Computed values

amorphous-phase InGaZnO$_{4}$, O atom (neighbours Ga at 1.89 Å (which has 4 O), Zn at 1.95 Å (4 O), In at 2.30 Å (6 O), In at 2.50 Å (5 O); 3.98 Å from the defect) at an O vacancy (charge +2; the missing O was bonded to 3 In and 1 Zn; nearest metals In at 2.1 Å, Zn at 2.2 Å, In at 2.4 Å, In at 2.9 Å and Ga at 3.0 Å) by r2SCAN (remark: not checked against measurements; a learned potential made the glass; without the cell's charged background, about 0.2 eV higher per unit of positive charge; with the core hole its sign may differ) -> initial-state O 1s binding-energy shift (relative to its element's mean in the defect-free film) 0.31 eV, initial-state O 1s binding-energy shift (relative to the same atom without the defect) 0.89 eV